Calculated properties

Calculations on PtAlTaO6 (P4_2nm, tetragonal) with r²SCAN yield a valence-band separation E_v1 − E_v2 of 0.00 eV.